Simulation summary

Formula	System	Method	Remark	Thermochemical onset at 0 K [eV]
gas-phase dissociative electron attachment e⁻ + Rh(Me-amd)(CO)2 → Rh(CO)2 + Me-amd⁻	Me-amd: N,N'-dimethylacetamidinato	B2GP-PLYP-D3(BJ)//ωB97X-D3(BJ)	not checked against measurements	2.37
the gas-phase ion-pair formation e⁻ + TiCl(NH2)3 → TiCl(NH2)2⁺ + NH2⁻ + e⁻	-	CCSD(T)//ωB97X-D3(BJ)	not checked against measurements; some of this molecule's thresholds have a large triples correction	10.19
the gas-phase dissociative electron attachment e⁻ + ZrCl3(OSiMe3) → ZrCl2(OSiMe3) + Cl⁻	-	ωB97M-V//ωB97X-D3(BJ)	not checked against measurements	1.42
SH⁻ formation from gaseous Ti(SH)3 by electron-induced ion-pair dissociation, leaving Ti(SH)2⁺	-	PBE0-D3(BJ)//ωB97X-D3(BJ)	not checked against measurements	8.64
the gas-phase dissociative ionization e⁻ + CrCp2 → CrCp⁺ + Cp + 2 e⁻	-	r²SCAN-D4//ωB97X-D3(BJ)	not checked against measurements	10.31
gas-phase ion-pair formation e⁻ + RhMe(CO)4 → Rh(CO)4⁺ + CH3⁻ + e⁻	-	ωB97M-V//ωB97X-D3(BJ)	not checked against measurements	8.40
gas-phase dissociative electron attachment e⁻ + HfEt(NMe2)3 → HfEt(NMe2)2⁻ + NMe2	-	B2GP-PLYP-D3(BJ)//ωB97X-D3(BJ)	not checked against measurements	4.04
dissociative ionization channel e⁻ + PbH3 → PbH2⁺ + H + 2e⁻ (gas phase, cation as an ion–neutral complex)	-	r²SCAN-D4//ωB97X-D3(BJ)	not checked against measurements	8.22
the gas-phase dissociative ionization e⁻ + TaF4(NH2) → TaF4 + NH2⁺ + 2 e⁻	-	r²SCAN-D4//ωB97X-D3(BJ)	not checked against measurements	15.21
the gas-phase ion-pair formation e⁻ + C2HF3 → CHF=CF⁺ + F⁻ + e⁻	parent molecule: trifluoroethylene	ωB97M-V//ωB97X-D3(BJ)	not checked against measurements; a ground state's spin is unsure	11.83
the gas-phase ion-pair formation e⁻ + CoH(CO)3 → Co(CO)3⁺ + H⁻ + e⁻	-	CCSD(T)//ωB97X-D3(BJ)	not checked against measurements; a large triples correction	9.24
gas-phase ion-pair formation e⁻ + TiCpF3 → TiF3⁻ + Cp⁺ + e⁻	-	B2GP-PLYP-D3(BJ)//ωB97X-D3(BJ)	not checked against measurements	10.54
gas-phase dissociative electron attachment e⁻ + CrO2Me2 → CrO2Me + CH3⁻	-	PBE0-D3(BJ)//ωB97X-D3(BJ)	not checked against measurements; the double hybrid and the other functionals disagree	2.30
SiCl2Br⁻ formation by electron attachment to gas-phase SiFCl2Br with loss of a neutral fluorine atom	-	ωB97M-V//ωB97X-D3(BJ)	not checked against measurements	3.47
electron-induced heterolytic cleavage GaBr3 → GaBr2⁺ + Br⁻ in the gas phase	-	B2GP-PLYP-D3(BJ)//ωB97X-D3(BJ)	not checked against measurements	8.03
electron-attachment-induced SiH3 loss from gas-phase Si(SiH3)Cl2 giving SiCl2⁻	-	B2GP-PLYP-D3(BJ)//ωB97X-D3(BJ)	not checked against measurements	0.41
F⁻ production by DEA to gas-phase HfOF2 with HfOF as the neutral fragment	-	PBE0-D3(BJ)//ωB97X-D3(BJ)	not checked against measurements	2.93
gas-phase dissociative ionization e⁻ + Sn(OEt) → Sn + OEt⁺ (rearranged) + 2 e⁻	-	B2GP-PLYP-D3(BJ)//ωB97X-D3(BJ)	not checked against measurements; an atom's spin-orbit lowering may be too small	9.50
gas-phase dissociative electron attachment e⁻ + CH2C≡CH → CHCCH + H⁻	parent molecule: propargyl radical	B2GP-PLYP-D3(BJ)//ωB97X-D3(BJ)	not checked against measurements; spin-contaminated	3.61
gas-phase ion-pair formation e⁻ + Te(SiMe3)F → TeF⁻ + SiMe3⁺ + e⁻	-	r²SCAN-D4//ωB97X-D3(BJ)	not checked against measurements	6.94
the gas-phase dissociative electron attachment e⁻ + n-C5H12 → CH3CHCH2CH2CH3⁻ + H	parent molecule: pentane	r²SCAN-D4//ωB97X-D3(BJ)	not checked against measurements	4.20
gas-phase ion-pair formation e⁻ + GaMe2(CH2tBu) → GaMe2⁻ + CH2tBu⁺ (rearranged) + e⁻	-	PBE0-D3(BJ)//ωB97X-D3(BJ)	not checked against measurements	8.52
the gas-phase dissociative electron attachment e⁻ + NiF2 → NiF⁻ + F	-	r²SCAN-D4//ωB97X-D3(BJ)	not checked against measurements; a ground state's spin is unsure	3.73
gas-phase dissociative ionization e⁻ + nOctSH → CH3CH2CH2CH2CH2CH2CH2CH2S⁺ (rearranged) + H + 2 e⁻	parent molecule: 1-octanethiol	r²SCAN-D4//ωB97X-D3(BJ)	not checked against measurements	10.00
the gas-phase dissociative electron attachment e⁻ + Ta(OH)4 → Ta(OH)3 + OH⁻	-	ωB97M-V//ωB97X-D3(BJ)	not checked against measurements	2.66
GeCl3 + rearranged O2CH⁺ + 2e⁻ channel in the electron ionization of gas-phase GeCl3(O2CH)	-	ωB97M-V//ωB97X-D3(BJ)	not checked against measurements	11.28
the gas-phase dissociative electron attachment e⁻ + Co(MeCp)(CO) → Co(CO) + MeCp⁻	-	ωB97M-V//ωB97X-D3(BJ)	not checked against measurements; spin-contaminated	2.14
gas-phase dissociative electron attachment e⁻ + AsMe2(NHMe) → AsMe(NHMe)⁻ + CH3	-	ωB97M-V//ωB97X-D3(BJ)	not checked against measurements	2.00
gas-phase dissociative ionization e⁻ + BH2(OMe) → BH(OMe) + H⁺ + 2 e⁻	-	B2GP-PLYP-D3(BJ)//ωB97X-D3(BJ)	not checked against measurements	17.94
gas-phase ion-pair formation e⁻ + InMe2(NHtBu) → InMe(NHtBu)⁺ + CH3⁻ + e⁻	-	ωB97M-V//ωB97X-D3(BJ)	not checked against measurements	8.55
the gas-phase dissociative electron attachment e⁻ + TiCl3(NCO) → TiCl2(NCO)⁻ + Cl	-	PBE0-D3(BJ)//ωB97X-D3(BJ)	not checked against measurements	1.81
gas-phase dissociative electron attachment e⁻ + SnMeF3 → SnMeF2 + F⁻	-	PBE0-D3(BJ)//ωB97X-D3(BJ)	not checked against measurements	1.49